Computed values

When ordered AgCl₀.₂₅I₀.₇₅ [P3m1] (+2% uniaxial strain along [11-20], other dimensions held) is calculated with PET-MAD-S 1.6+D3(BJ) (machine-learned potential), the energy relative to the unstrained structure is 1.057 meV per atom and the longitudinal stress in uniaxial tension (+) or compression (−) is 0.578 GPa.
When Au2In6Sn [P-3m1] (P-3m1 order with 33% unlike pairs) is calculated with r2SCAN, the V/N is 25.9 Å3/atom.
We ran PET-MAD-S 1.6 (machine-learned potential) on ordered Mg₀.₅Zn₀.₅O [Pmn2₁] (-1.6% uniaxial strain along [001]) and found that its lowest optical phonon frequency at Γ (imaginary shown as negative) is 77.66 cm^-1.
When AgNa7O4 [R-3m] is calculated with PBEsol (remark: doubtful: it includes the strain energy of another functional's geometry), the formation energy is -0.91 eV per atom.
When GaAl₂P₂As [Cm] (+3% biaxial strain in the (001) plane) is calculated with PBE, the longest Ga–X distance (X = first-shell neighbor) is 2.512 angstrom and the lattice strain perpendicular to the (001) planes is -1.193 %.
We ran r2SCAN on CaAlGaSe₄ [I4̄] and found that its electron effective mass is 0.32 m₀.
We ran r2SCAN on Ag₃BrI₂ [P3̄m1] and found that its directionally averaged hole effective mass (harmonic mean) is 0.496 m₀.
We ran PET-OMat-S (machine-learned potential) on Fe2Co3Ni2 [I4mm] (+1.2% uniaxial strain along [110]) and found that its energy relative to the unstrained structure is 0.364 meV per atom and its longitudinal stress in uniaxial tension (+) or compression (−) is 0.883 GPa.